Calculated properties

According to DFT-HSE06, Ga2SbP in I-42d has a formation energy from the elements of -0.35 eV per atom.